Calculated properties

Task: estimate the HSE06 hybrid DFT result for Al2WO6(11-20) surface in P-31m (7.2 Å slab) (remark: doubtful: the cell's symmetry or starting geometry may have kept it from a lower structure).
Answer: calculated minimum direct band gap 3.536 eV

Task: estimate the BEEF-vdW result for Ti2VGe2(100) surface in P4/mbm (6.5 Å slab).
Answer: net magnetic moment μ 0.49 μ_B/atom